(110) zinc-blende Si₀.₅Ge₀.₅ surface in F-43m, 11.7 Å film, hydrogen-capped by DFT-LDA => VBM depth below vacuum 4.56 eV
Zr2Sn2S4TeSe3, sheet by WC => calculated Eg 0.00 eV
GaAl in R-3m by DFT (PBE) => heat of formation 0.03 eV/atom
orthorhombic GeSe by DFT-LDA (remark: doubtful) => average electron effective mass 0.25 mₑ
tetragonal GeSi₅ in I-4m2, substitutional As on the Si site (site 1 of 3), 1 in 25 by DFT (PBEsol) => cell parameter a 3.873 angstrom, lattice constant c 16.46 angstrom, average distance from the dopant site to its 4 nearest neighbors 2.454 angstrom, relative variation of the volume per atom 0.112 %
(11-20) rhombohedral perovskite LaCuO₃ surface, 8.2 Å film by DFT-LDA (remark: doubtful: it includes the strain energy of another functional's geometry) => specific surface energy 1.31 J/m^2
(100) orthorhombic TiNb surface in Cmmm, 8.2 Å film by SevenNet-0 (machine-learned potential) => specific surface energy 2.19 J/m^2
orthorhombic Hf₂TiWSi₈ in C222, neutral missing Si atom (next to 2 Hf, 9 Si, 2 Ti and 1 W), 24-atom cell by DFT (PBE) => density of electronic states g(E) within roughly 0.4 eV on either side of the Fermi level 0.352 states/eV per atom
tetragonal ordered Ta₀.₅Nb₀.₅Co₃ in P4/mmm, substitutional W on the Ta site, 1 in 4 by MACE-MPA-0 (machine-learned potential) => energy of substitution 0.66 eV
NbSe2Br2 in P-1, sheet, 2 layers by hybrid DFT (HSE06) => calculated Eg 1.87 eV
orthorhombic Sr₂ZnBi₂ in Ibam by DFT (PBE) => cell parameter a 7.088 angstrom, lattice parameter b 13.93 angstrom, lattice constant c 6.969 angstrom
cubic ordered CdTe₀.₂₅Se₀.₇₅ in P-43m, neutral missing Se atom, 32-atom cell by vdW-DF-cx => calculated largest Eg near the Fermi energy 1.058 eV, calculated HOMO-LUMO energy gap ΔEHL 1.058 eV
(11-20) rhombohedral ordered Ga₀.₅Al₀.₅N surface in R3m, 6.3 Å film by PBE0@PBE => calculated Eg 3.98 eV
tetragonal ordered Hf₀.₇₅Zr₀.₂₅N in P4/mmm, neutral Zr antisite on the Hf site (site 2 of 2), 32-atom cell, from the pure elements by LAK (remark: doubtful: it includes the strain energy of another functional's geometry) => formation enthalpy -0.02 eV
hexagonal ordered In₀.₅Ga₀.₅S in P6₃mc by PBE+D3 => calculated minimum direct band gap 0.997 eV
trigonal Na₂LiGa₃S₃Se₃ in P31m by MACE-MPA-0 (machine-learned potential) => isotropic aggregate VS 1.963 km s⁻¹, ΘD (elastic) 241.4 K